DFT results

PtCaAs in I41md
functional: PBEsol, fully quasi-harmonic
mean linear thermal expansion at 300 K in the full quasi-harmonic approximation by PBEsol: 12.2 10⁻⁶/K

Al7Hf6 in R-3m
functional: DFT (PBEsol)
mean linear thermal expansion at 300 K in the full quasi-harmonic approximation by PBEsol: 9.1 10⁻⁶/K
share of the other modes' expansion at 300 K that stiffening modes cancel, by PBEsol: 0.0 %

AlNa3F6 in P-31c
functional: DFT (PBEsol)
mean linear thermal expansion at 300 K in the full quasi-harmonic approximation by PBEsol: 30.3 10⁻⁶/K
share of the other modes' expansion at 300 K that stiffening modes cancel, by PBEsol: 5 %

LaRuPO in P4/nmm
functional: PBEsol, fully quasi-harmonic
mean linear thermal expansion at 300 K in the full quasi-harmonic approximation by PBEsol: 7.3 10⁻⁶/K